DFT results

r²SCAN+rVV10 predicts that the band of the antisymmetric C-H stretch of CH3 bonded to N (the lower in wavenumber of 2 such; 2 modes per cell) at the reacting site after the step O-H* + SiMe2(NMe2)2 → O-SiMe2(NMe2)* + HNMe2 on α-cristobalite SiO2(101) with 4.9 single silanols per nm² (1.6 nm² cell) (remark: the product may have lower forms) has an average length of the stretching bonds of 1.096 Å and a Cartesian interatomic force constant along the bond of 29.0 eV/Å².